[PBEsol on HSE06 geometries] wurtzite GaN (P63mc), Al on Ga's site next to interstitial N, charge 0, spin 1/2, about C1 symmetry, nucleus: Al with 5 N at 1.85 to 2.15 Å, part of the defect, 1.85 Å from the atom with the most spin: quadrupole coupling constant C_Q(²⁷Al) = 9.33 MHz, Voronoi spin population of the atom = 0.011 electrons
[ωB97M-V//ωB97X-D3(BJ)] gas-phase dissociative electron attachment e⁻ + ZnCl2(PMe3) → ZnCl2⁻ + PMe3 (remark: not checked against measurements): thermodynamic threshold energy at 0 K = -0.09 eV
[binary-encounter-Bethe (BEB) theory on Hartree-Fock orbitals with an ωB97M-V threshold] gaseous GeCl3(NH2), name: aminotrichlorogermane (remark: not checked against measurements): total electron-impact ionization cross section at 100 eV = 13.5 Å², total electron-impact ionization cross section at 200 eV = 10.6 Å², total electron-impact ionization cross section at 500 eV = 6.10 Å², total electron-impact ionization cross section at 1000 eV = 3.67 Å²
[r2SCAN+rVV10] monoclinic (P21/c) Hf0.25Zr0.75O2, stress-free, one quasi-random Zr24Hf8O64 cell: monoclinic β angle = 99.2 °, cell volume per cation = 34.83 Å³